DFT results

HSE06+D3 gives β-acetonitrile (C₂H₃N) (+4.5% uniaxial strain along [010], other dimensions held) a calculated band gap of 8.22 eV.

HSEsol predicts that AuCuZn₂ [No. 59] (-0.8% biaxial strain in the (001) plane) has a calculated band gap of 0.00 eV.

Experimentally, AsS (realgar, P21/c) has a band gap of 2.5 eV. PBEsol+D3 predicts that AsS [No. 225] has a calculated band gap of 0.00 eV.

HISS predicts that TiCr₂AlC₂ [No. 194] (+2% uniaxial strain along [0001]) has a calculated band gap of 0.00 eV.

As measured, unstrained LaSF (tetragonal, PbFCl type, P4/nmm) has an optical gap of 3.0 eV (diffuse reflectance). mBJ predicts that LaSF [P4/nmm] (+1% biaxial strain in the (001) plane, other dimensions held) has a calculated band gap of 2.45 eV.

HSEsol predicts that a two-dimensional crystal of C₃NH₅I (on the lattice of C3NH5Br) has a calculated band gap of 4.72 eV.

r²SCAN predicts that TaCo2 [Fd-3m] (at 12 GPa) has a calculated band gap of 0.00 eV.

HSE predicts that ordered Cs₀.₅K₁.₅S [No. 69] has a calculated band gap of 2.98 eV.

HSE predicts that WTiTe₄ [No. 8] has a calculated band gap of 0.00 eV.

DD-RSH-CAM gives Fr₂NiH₄ [No. 139] (at 3 GPa) a calculated band gap of 4.50 eV.

Measurements on MoC0.5 (alloy, β, hexagonal, P63/mmc) find a band gap of 0 eV (a metal, no gap). HSE predicts that Mo₂C [No. 162] has a calculated band gap of 0.00 eV.

vdW-DF2 gives Ba2NbMoO6 [Fm-3m] (at 10 GPa) (remark: not the ground state) a calculated band gap of 0.00 eV.

HSE predicts that Pb₂CaNAs [No. 123] has a calculated band gap of 0.00 eV.

GGA-PBEsol predicts that Ag2SiSe3 [Cc] (at 6 GPa) has a calculated band gap of 1.16 eV.

mBEEF predicts that ZrRh6Al [P4/mmm] (-1% biaxial strain in the (001) plane) has a calculated band gap of 0.00 eV.

Experimentally, Ne (solid, Fm-3m) at ambient pressure has a band gap of 21.42 eV (exciton absorption spectrum). r2SCAN+rVV10 predicts that Ne [No. 225] (at 4 GPa) has a calculated band gap of 14.10 eV.